Calculated properties

amorphous In-Ga-Zn-O (In:Ga:Zn = 2:1:1), O atom (bonded to 1 In and 1 Ga; to 1 In and 2 Ga without the defect; 1.69 Å from the defect) at an O vacancy holding two H (charge +2; as one H on metal and a hydroxyl; the missing O was bonded to 2 Ga and 1 Zn; nearest metals Ga at 1.8 Å, Ga at 1.9 Å, Zn at 2.1 Å, Ga at 2.5 Å and Ga at 3.7 Å) by r2SCAN meta-GGA (remark: not checked against measurements; a learned potential made the glass; without the cell's charged background, about 0.2 eV higher per unit of positive charge; with the core hole its sign may differ) → O 1s binding energy shift without final-state effects, relative to the O average in the defect-free film -0.01 eV, defect-induced initial-state shift in the O 1s binding energy of the same atom 0.19 eV
polar orthorhombic HfO2 with Sn substituting for 18.8% of the cations, zero stress, one Hf26Sn6O64 special quasirandom structure (SQS) by r²SCAN+rVV10 → cell volume per cation 33.24 Å^3, mean anion polar displacement (fluorite reference) 0.262 Å